Computed values

crystal; space group; case; method; remark; pair binding energy (negative = bound) [eV]
Y3Ta6ON11; Cm, #8; dopants far apart; LDA; doubtful: it includes the strain energy of another functional's geometry; 1.072
Bi2CN17; P1, #1; intermediate defect pair; PET-OMat-S+D3(BJ) (machine-learned potential); -; -0.112
Ta5MoMn2Ga4C4; Cm, #8; dopants on nearby sites; r²SCAN; doubtful: the reference from which the result counts may be unsound; -0.031
MnHg7S8; P-4m2, #115; dopants far apart; HSE06; doubtful: it includes the strain energy of another functional's geometry; -0.014
Sc7MoN8; Fmmm, #69; dopants on nearby sites; PBEsol; doubtful; -0.168
ZrW6B7; P-1, #2; dopants on nearby sites; r2SCAN+SOC; doubtful: it includes the strain energy of another functional's geometry; 0.086
Nb8FeS9; P1; middle pair; r2SCAN+rVV10; doubtful: the cells may be in different spin or electronic states, so their differences needn't come from the stated change; 0.229
LiHg11Se6Te6; P1; middle pair; MACE-MPA-0+D3(BJ) (machine-learned potential); -; 0.448
In4Ga4Te7I; Cm, #8; dopants on nearby sites; PBEsol; doubtful; -0.037
In7HgP4As4; P1, #1; intermediate defect pair; GFN1-xTB (tight binding); doubtful: the cell, or its vacuum, may be too small for this result; 0.284
LuCd8S9; Cm, #8; intermediate defect pair; r²SCAN; doubtful; 0.326
La6Pd9Au3Si2Sb10; P2, #3; dopants far apart; mBEEF; doubtful: it includes the strain energy of another functional's geometry; -0.220
U2SiGeO7N; P1, #1; dopants far apart; MACE-MPA-0 (machine-learned potential); -; 0.200
Ir14PtAl3; Pm, #6; dopants on nearby sites; r2SCAN+SOC; doubtful: it includes the strain energy of another functional's geometry; 0.094
Sn2Pb19S15Se6; Cm, #8; dopants far apart; CHGNet 0.3.0 (machine-learned potential); -; 0.009
Y2NiPd7P4; P-1, #2; dopants on nearby sites; MACE-MPA-0 (machine-learned potential); -; 0.011